First-principles data

LC-ωPBE-D3(BJ)/SMD//B3LYP-D4 with no outer waters gives ligand exchange in water ([Cd(H<sub>2</sub>PO<sub>4</sub>)(H<sub>2</sub>O)<sub>5</sub>]⁺ + H<sub>2</sub>PO<sub>4</sub>⁻ ⇄ [Cd(H<sub>2</sub>PO<sub>4</sub>)<sub>2</sub>(H<sub>2</sub>O)<sub>4</sub>] + H<sub>2</sub>O) (ligand, in any protonation state: phosphate) (remark: the same calculation in ωB97M-V/SMD missed its lab check; the method's mean absolute error on like measurements is 10.4 log units) a base-10 logarithm of the binding constant K at 25 °C of 7.8.

r2SCAN molecular dynamics predicts that one impact of a neutral 50 eV Ar atom on Mo(110) surface with θ_O = 0.5 ML in threefold hollow sites and (2×1) order (normal incidence, aimed at a point 0.1 Å from the middle of the widest gap between the top atoms, trajectory passing 1.57 Å from a Mo atom 0.1 Å below the top and 1.60 Å from a Mo atom 0.1 Å below the top, slab at 0 K, depth measured down from the host's highest atom, negative above it) (remark: one trajectory, not a mean) has a ΔE<sub>pot</sub>(t = 28.3 fs) of 22.03 eV, a ΔE<sub>pot</sub>(t = 34.9 fs) of 20.35 eV, a ΔE<sub>pot</sub>(t = 39.4 fs) of 29.67 eV, a ΔE<sub>pot</sub>(t = 51.9 fs) of 17.69 eV, a ΔE<sub>pot</sub>(t = 76.1 fs) of 24.69 eV and a ΔE<sub>pot</sub>(t = 110 fs) of 31.29 eV.

HSE06 on r2SCAN+rVV10 geometries gives polar orthorhombic (Pca21) HfO<sub>2</sub> with N on 3.12% of the anion sites and compensating vacancies on 1.56% of the O sites ((111) film at -2% biaxial strain, Hf32O61N2 cell, lowest unconstrained path found for polarization reversal in 32 formula units) a theoretical E<sub>gap</sub> (at the transition state) of 4.72 eV.

PBEsol on HSE06 geometries gives C on O's site next to Nb on Hf's site in monoclinic HfO2 (P21/c) (charge 0, spin 1/2, on the O site with 4 Hf at a mean 2.20 Å, about C1 symmetry) (remark: this charge is never the stable one) a sum of C atomic spin populations of 0.62 electrons, a sum of Hf atomic spin populations of 0.11 electrons, a sum of Nb atomic spin populations of 0.00 electrons and a sum of O atomic spin populations of 0.27 electrons.

r²SCAN predicts that Hf on Si's site near the interface of HfO2 on Si(001) (0.4 Å into the amorphous HfO2 from interface 2, the lower (001) face of Si against HfO2, at a site bonded to 2 O + 2 Si, Fermi level at the VBM of Si, against hcp Hf and Si) (remark: one site in one model; includes a wider rearrangement of the stack; not converged with the cell's size; not checked against measurements) has an E<sub>form</sub>(q = +2) of -0.60 eV.

ωB97M-V/SMD//B3LYP-D4 gives the conversion of H<sub>2</sub>O<sub>2</sub> + Sn(OH)<sub>3</sub>(OSnF<sub>2</sub>(OH)) to SnF<sub>2</sub>(OH)(OOH) + Sn(OH)<sub>4</sub> in water (1 molar in pure water, molecules treated as undissociated, explicit solvent omitted) (remark: checked against only a few measurements) a G(products) − G(reactants) at 25 °C of 15.0 kJ/mol and a ΔE<sub>elec</sub> of reaction of 35.9 kJ/mol.

r2SCAN+rVV10 gives the reaction O-H* + InMe3 → O-InMe2* + CH4 (first ligand exchange) on hydroxylated monoclinic-phase ZrO<sub>2</sub>(001) at 7.5 bridging OH per nm² (1.07 nm² surface cell) a ΔZPE (adsorbed reactants → transition state) of -0.12 eV, a zero-point energy correction to the transition-state energy relative to the separated reactants of -0.06 eV, a change in zero-point energy upon adsorption, before any reaction of 0.06 eV and a ZPE correction to the reaction energy from separated reactants to separated products of 0.03 eV.

r2SCAN ΔSCF gives the metal atom (of those within 4 Å) whose 1s level changes most at interstitial H (charge +1) in amorphous In-Ga-Zn oxide (In:Ga:Zn = 2:1:3) (remark: not checked against measurements; a learned potential made the glass; without the cell's charged background, about 0.2 eV higher per unit of positive charge; some sites include a lasting rearrangement of the glass) an avg. ΔBE(Ga 2p) (4 Ga sites, vs. mean Ga BE of the defect-free film) of 0.14 eV, a lowest Ga 2p binding energy shift among 4 Ga sites with respect to the Ga average in the defect-free film of -0.16 eV, a Ga 2p core-level binding energy shift relative to the Ga average in the defect-free film (maximum over 4 sites where the atom is Ga) of 0.34 eV, an avg. ΔBE(In 3d) (12 In sites, vs. mean In BE of the defect-free film) of 0.21 eV, a lowest In 3d binding energy shift among 12 In sites with respect to the In average in the defect-free film of -0.49 eV and an In 3d core-level binding energy shift relative to the In average in the defect-free film (maximum over 12 sites where the atom is In) of 0.66 eV.

r²SCAN gives an O atom (bonded to 3 In at 2.09 to 2.10 Å) in amorphous In-Ga mixed oxide with a molar In-to-Ga ratio of 3:1 (quenched sample no. 7, free of defects) (remark: such values missed their lab check; a learned potential made the glass) a C_Q (e²qQ/h) of ¹⁷O of 3.65 MHz and an asymmetry η<sub>Q</sub> of the quadrupole coupling tensor of 0.84.

PBEsol on r2SCAN geometries gives dissolved Sb in CoSi<sub>2</sub> (cobalt disilicide) (Fm-3m) (element-rich limits at μ<sub>i</sub> = μ<sub>i</sub>(pure element) or where a vacancy formation energy reaches zero, other compounds neglected) (remark: the same calculation in r2SCAN missed its lab check; this route is in doubt) an equilibrium activation energy Q for diffusion via Si vacancies in the Co-rich limit, measured from its lowest-energy site of 3.02 eV and a Q (V_Si mechanism, equilibrium, Si-rich, from the most stable site) of 3.89 eV.

PBEsol on HSE06 geometries predicts that a Ga–Mg defect pair (Ga<sub>In</sub>–Mg<sub>In</sub>) in bixbyite indium(III) oxide (Ia-3) (charge 0, spin 1/2, on the In site with 6 O at a mean 2.18 Å and the In site with 6 O at a mean 2.19 Å, about C1 symmetry, nucleus: O with 1 Ga at 2.15 Å, 1 Mg at 2.15 Å and 1 In at 2.33 Å, with the most spin) (remark: a lower, rearranged state exists) has an isotropic ¹⁷O HFCC of -27.4 MHz, an anisotropic part b of the ¹⁷O hyperfine interaction (A∥ = a<sub>iso</sub> + 2b) of -81.4 MHz, a ¹⁷O C<sub>Q</sub> of -8.52 MHz and a local spin population from Voronoi analysis of 0.555 electrons.

RPBE on rescaled rev-vdW-DF2 geometries gives outward diffusion of C at the Si-terminated NiSi2(111) surface (2.0 C atoms/nm², from its most stable site 2.58 to 5.16 Å deep to that up to 2.58 Å deep) (remark: not checked against measurements; a whole plane shifted sideways, so it may depend on the slab's size; not the effective barrier, as the route passes a lower minimum that would trap the atom) an energy of the saddle point relative to the starting site, without zero-point energy of 0.45 eV.

HSE gives Mo substituting for Ga (Mo<sub>Ga</sub>) in monoclinic gallium(III) oxide (charge +2, spin 1/2, on the Ga site with 6 O at a mean 2.00 Å, about Cs symmetry, nucleus: Ga with 4 O at 1.82 to 1.91 Å, 3.52 Å from the atom with the most spin, mean of 2 alike) a ⁶⁹Ga quadrupole coupling constant of 24.1 MHz, an asymmetry of the EFG tensor of 0.26, a local spin population from Voronoi analysis of 0.001 electrons and a p-orbital spin population in the atom's PAW sphere of 0.001 electrons.

r²SCAN predicts that an N vacancy near the interface of Al2O3 on GaN(0001) (4.1 Å into the GaN from interface 1, the Ga face, (0001), of GaN against Al2O3) (remark: one site in one model; shallow levels aren't counted) has a stable charge state q at E<sub>F</sub> = E<sub>V</sub> (GaN) of 1 e and a stable charge state for the Fermi level at the GaN conduction band minimum of 0.00 e.

B3LYP-D4/C-PCM with no outer waters gives aqueous [WO(C6H4O2)(C6H5O2)2] (distorted octahedral, singlet, ligand bound by 4 phenolic O and 1 phenolic OH, protonated at coordinated phenolic O and phenolic O; ligand, in any protonation state: catecholate) a shortest bond length from W to the ligand's phenolic O of 1.893 Å, a longest bond length from W to the ligand's phenolic O of 1.987 Å, a bond length from W to the ligand's phenolic OH of 2.409 Å and a r(W-oxo) of 1.717 Å.

RPBE on rescaled PBEsol geometries predicts that a free-standing 2.94 nm thick (100) film of Ni (nickel) (Fm-3m) (17-layer slab at 300 K, current in the [001] direction) (remark: not checked against measurements) has a ballistic electrical conductance per unit transverse length of 59.5 G₀/nm, an area-specific ballistic conductance G<sub>bal</sub>/A of 1.53 ×10¹⁵ S/m², a bulk-normalized ballistic conductance per area of 0.865, an electrical conductivity normalized to the bulk value for the same constant relaxation time of 0.833 and a percentage of ballistic conductance carried by majority-spin electrons of 31 %.

rev-vdW-DF2 gives the reaction Cu(P(CH3)3)(acac)(g) + 2.806 Al(CH3)3(g) → CuAl2(s) + 0.8056 Al(acac)(CH3)2(g) + P(CH3)3(g) + 0.4861 CH2CCHCCH(g) + 7/18 CO(g) + 119/24 CH4(g) (acac: acetylacetonate) (remark: this method missed its lab check, putting depositions too far uphill) a ΔE<sub>elec</sub> of reaction of -2.41 eV, a free energy change of the reaction at 200 °C, 1 bar of each gas of -4.12 eV, a free energy change of the reaction at 300 °C, 1 bar of each gas of -4.46 eV and a free energy change of the reaction at 400 °C, 1 bar of each gas of -4.79 eV.

PBEsol on r2SCAN geometries gives Ir diffusion by exchange with a vacancy in ZrC (zirconium carbide) (Fm-3m) (at a Zr lattice site with a paired Zr vacancy, rich limits bounded by the pure elements or by spontaneously forming vacancies, no competing compounds included) (remark: the same calculation in r2SCAN missed its lab check; a lower path may be missing; diffusion in real samples may be far faster) a diffusion activation energy at the equilibrium vacancy concentration under Zr-rich conditions of 10.49 eV and a diffusion activation energy at the equilibrium vacancy concentration under C-rich conditions of 9.53 eV.

GGA-PBEsol gives the band of the Si-O stretch of OH bonded to Si (mixed with the motion of the slab's own bonds; bend of OH bonded to Si; the higher in wavenumber of 2 such; 2 modes per cell) at the reacting site before the step O-MoCl4* + BEt3 → O-MoEtCl3* + BEt2Cl (earlier: MoCl5 binds at O-H and loses Cl as HCl) on α-cristobalite SiO2(101) with 4.9 single silanols per nm² (1.6 nm² cell) (remark: such values missed their lab check in r2SCAN+rVV10) a harmonic band position averaged over modes with intensities as weights of 957 cm⁻¹.

HSE gives C on O's site next to Ta on Hf's site in HfZrO4 (Pc) (an ordered alloy, in its lowest form at each charge) (remark: not checked against measurements) a lowest principal value of the defect elastic dipole, q = -3, Fermi energy at the valence-band maximum (expansion positive) of 6.1 eV, a second-largest principal value of the elastic dipole tensor P<sub>ij</sub> at q = -3 with the Fermi level at the valence band edge (positive sign for expansion) of 12.7 eV and a highest principal component of the elastic dipole tensor, P<sub>max</sub> (charge state -3, Fermi level at the valence band maximum, positive for expansion of the host) of 22.8 eV.

one-shot HSE06 on r2SCAN+rVV10 orbitals and geometries predicts that a freestanding Hf<sub>0.5</sub>Zr<sub>0.5</sub>O<sub>2</sub> membrane with (001) faces and 6 cation layers, derived from the polar oIII polymorph (Pca2_1) (polar axis c, Hf and Zr in alternate planes, 1×2 cell, with 2 × (OH⁻ added on the positive face and H⁺ added on the negative face), doped with 1 Ce for Hf per 53 Å² cell, dopants in the outermost cation layer at the polarization's negative face) (remark: not checked against measurements) has a doping energy per Ce atom, fluorite CeO<sub>2</sub> source and m-HfO<sub>2</sub> sink of -0.459 eV per Ce.

PBE0-D3(BJ)/SMD//B3LYP-D4 with 12 explicit outer waters gives the solution-phase equilibrium [Ru(C<sub>5</sub>H<sub>7</sub>O<sub>2</sub>)(H<sub>2</sub>O)<sub>4</sub>]⁺ ⇄ [Ru(C<sub>5</sub>H<sub>7</sub>O<sub>2</sub>)(OH)(H<sub>2</sub>O)<sub>3</sub>] + H⁺ (solvent: water) (ligand, in any protonation state: acetylacetonate) (remark: the same calculation in ωB97M-V/SMD missed its lab check; the method's mean absolute error on like measurements is 2.2 log units) a −log₁₀ K<sub>a</sub> (T = 25 °C) of 7.8.

RPBE ΔSCF on r2SCAN+rVV10 geometries gives a Mo atom (bonded to 6 C, and to 2 Ta of the surface) of intact adsorbed Mo(CO)6 on bare Ta(110) surface (adsorbate coverage of 0.81 per nm²) (remark: not checked against measurements; less sure for a transition metal in a compound) a Mo 3d5/2 core-level shift vs. Mo bonded to 6 C in gaseous molybdenum hexacarbonyl (adsorbate-free surface work function added) of -1.96 eV.

HISS gives interstitial hydrogen near the interface between amorphous Al<sub>2</sub>O<sub>3</sub> and monolayer MoS<sub>2</sub> (site in a-Al<sub>2</sub>O<sub>3</sub> at 0.4 Å from interface no. 1, bound to 1 O in the +1 state and to 1 S in the -1 state) (remark: one site in one model; shallow levels aren't counted) a stable charge state across the band gap of monolayer MoS<sub>2</sub> of 1 e.